GGA-PBEsol gives Al$_{Pt}$[0] in B20 PtAl [No. 198] (32-atom cell, Pt-rich) (remark: doubtful: it includes the strain energy of another functional's geometry) an energy of formation of 3.97 eV.
GGA-PBEsol predicts that V$_{O}$[0] (5-fold site) in potassium niobium oxide [No. 38] (30-atom cell, from the pure elements) (remark: doubtful: it relaxed to a cell whose proportions differ from the given one's by over 8%) has an energy of formation of 5.44 eV.
r²SCAN predicts that V$_{S}$[0] in manganese(II) sulfide [No. 166] (28-atom cell, Mn-rich) (remark: doubtful: it includes the strain energy of another functional's geometry) has an energy of formation of 1.48 eV.
GGA-PBEsol gives Sb$_{Fe}$[0] in iron diantimonide [No. 140] (24-atom cell, Fe-rich) an energy of formation of 2.05 eV.
PET-MAD-S 1.6 (machine-learned potential) predicts that V$_{N}$[0] (next to 3 Ti and 3 Zr) in ZrTi$_{2}$N$_{3}$ [No. 164] (24-atom cell, from the pure elements) has an energy of formation of 2.77 eV.
PBE+D3(BJ) predicts that Sn$_{S}$[0] (next to 3 Zr) in ZrSnS$_{2}$Te$_{2}$ [No. 156] (24-atom cell, from the pure elements) has an energy of formation of 2.68 eV.
GGA-PBEsol gives a neutral Zr-on-Ti antisite in ZrTiSi2 [Pmc21] (32-atom cell, from the pure elements) an energy of formation of -0.40 eV.
GGA-PBEsol predicts that P$_{Al}$[0] (next to 1 As and 3 Sb) in Al$_{6}$As$_{2}$PSb$_{3}$ [No. 157] (36-atom cell, from the pure elements) (remark: doubtful) has an energy of formation of 1.68 eV.